Formula; Space group; System; Theory; Remark; Result
ordered Cs0.5Na0.5AgTe; #164; -; HSE; -; cell volume per atom 31.6 Å³ per atom
WAlO4; #12; biaxial ε∥ = +1%, (010) plane; HSE; -; "calculated minimum direct band gap 2.365 eV; strain energy per atom 3.203 meV/atom; average in-plane normal stress (+ tensile, − compressive) 5.153 GPa"
NbOBr2I; #12; -; r2SCAN+D3(BJ); -; "cell parameter a 14.03 Å; unit-cell edge length b 3.833 Å; length of lattice vector c 12.07 Å; crystallographic density Dx 4.696 g/cm^3; mean nearest-neighbour (NN) spacing 2.331 Å; angle β between the conventional lattice vectors a and c 120.5 °"
delafossite CuInO2; #166; under uniaxial strain of -0.5% in the [0001] direction; r²SCAN; -; "lowest optical phonon frequency at Γ (imaginary shown as negative) 122.1 cm-1; isotropic average of the lattice thermal conductivity tensor at 300 K 30.55 W/m·K; 300 K lattice thermal conductivity (LTC) transverse to the c axis 26.27 W/m·K; lattice contribution to the c-axis thermal conductivity at 300 K 39.10 W/m·K; Tr(κL)/3 at 300 K with zero isotopic mass variance 31.28 W/m·K"
Ru2Al3; #139; biaxial ε∥ = -4.5%, (110) plane; PET-MAD-S 1.6 (machine-learned potential); -; "strain energy per atom 74.99 meV/atom; average in-plane normal stress (+ tensile, − compressive) -21.61 GPa"
Ba3GaO; #221; -; GGA-PBEsol; -; enthalpy of formation -1.20 eV/atom
VMnIrNi; #47; under uniaxial strain of -2% in the [100] direction; r²SCAN; "doubtful; without LO-TO splitting"; highest phonon wavenumber at q = 0 (without LO–TO splitting) 282 cm-1
In2Al5P3As4; R3m; -; r²SCAN; -; harmonic average of the effective mass of holes over crystal directions 0.338 m₀
HfZr2S2Se2Te2; Cm; +2.4% biaxial strain in the (001) plane; rVV10; -; "average DOS within approximately ±0.2 eV of the Fermi level 0.132 states/eV per atom; strain energy per atom 5.611 meV/atom; average in-plane normal stress (+ tensile, − compressive) 1.332 GPa"
Co4S3OCl4; #156; -; LDA; -; conduction-band effective mass 1.64 m₀
TiZn; #65; -; r²SCAN; doubtful; polarization-averaged intraband plasma energy 1.832 eV
HgCd3SSe3; Cm; -; GGA-PBEsol; -; cell volume per atom 27.4 Å³ per atom
IrPdGe4; #123; cell parameters taken from IrNiGe4; BLYP; -; average DOS within approximately ±0.2 eV of the Fermi level 0.259 states/eV per atom
GeFBr; #31; -; HSE; -; calculated minimum direct band gap 4.136 eV
Sc2AgGa3; P3m1; -; r²SCAN; -; average DOS within approximately ±0.2 eV of the Fermi level 0.245 states/eV per atom
ordered In0.5Al0.5P0.25As0.75; #8; -; r²SCAN; without LO-TO splitting; highest phonon wavenumber at q = 0 (without LO–TO splitting) 388 cm-1
CdZnS2; P-4m2; +1.6% uniaxial strain along [001]; DSH; -; calculated minimum direct band gap 2.925 eV
Ag3AuO2; R-3m; -; GGA-PBEsol; -; lowest optical phonon frequency at Γ (imaginary shown as negative) 35.42 cm-1
CaO2; C2/c; -; PET-OMAD-S (machine-learned potential); -; cell volume per atom 12.4 Å³ per atom
ordered In0.125Ga0.5Al0.375Sb; #160; -; r²SCAN; -; cell volume per atom 29.8 Å³ per atom
LaCuOTe; #129; -; MACE-MPA-0 (machine-learned potential); -; enthalpy of formation -1.97 eV/atom
Ba3STe2; #164; -; PET-OMat-S (machine-learned potential); -; enthalpy of formation -1.87 eV/atom
BaSi6N8O; #44; -; r²SCAN; -; "lowest optical phonon frequency at Γ (imaginary shown as negative) 76.08 cm-1; mean electronic dielectric constant ε∞ 3.974; static refractive index n(0) averaged over directions 1.993"
Ta2WCN2; #8; -; LDA; -; average DOS within approximately ±0.2 eV of the Fermi level 0.090 states/eV per atom
ordered Rb0.5Na0.5ZnAs; #164; -; PBE0; -; calculated band gap 1.86 eV
ScSbO4; #65; under uniaxial strain of -1.6% in the [010] direction; GGA-PBEsol; -; "lowest optical phonon frequency at Γ (imaginary shown as negative) 107.2 cm-1; isotropic average of the lattice thermal conductivity tensor at 300 K 32.16 W/m·K; Tr(κL)/3 at 300 K with zero isotopic mass variance 32.34 W/m·K"
ordered In0.5Ga0.5As; #8; biaxial ε∥ = +0.75%, (001) plane; GGA-PBEsol; -; cell volume per atom 25.6 Å³ per atom
Sc2HfIr2; #164; under uniaxial strain of +1.5% in the [11-20] direction; HSE12s; -; calculated band gap 0.00 eV
CaPtTe; I41md; -; SCAN+rVV10; -; cell volume per atom 24.2 Å³ per atom
K4HgSb2; #166; -; WC; -; calculated band gap 0.86 eV
Ru2Cu3; #139; -; HSE; -; cell volume per atom 12.6 Å³ per atom
ZrRhSi; Pnma; -; GGA-PBEsol; without LO-TO splitting; highest phonon wavenumber at q = 0 (without LO–TO splitting) 387 cm-1